Computed values

Calculations on ScYO3 (10-11) (R-3) (18.2 Å thick) with DFT-HSE06 yield a VBM depth below vacuum of 5.5 eV.

With DFT-HSE06, we obtain for Zn4FeSc5 (110) (P4/mmm) (4.6 Å thick) a near-Fermi-level density of states (DOS, window half-width ≈ 0.2 eV) of 0.834 states/eV per atom.

Calculations on a neutral missing vanadium atom (Va_V) in Rh6VTa (P4/mmm) (32-atom simulation cell) with DFT-r2SCAN yield an avg. 1NN radial relaxation around the defect (+ outward, − inward) of 0.018 Å and a maximum host-atom displacement Δr_max of 0.044 Å.

With DFT-PBEsol, we obtain for Al3Ga3Sb2PAs3 (010) (Cm) (18.4 Å thick) a surface energy γ of 0.7 J/m².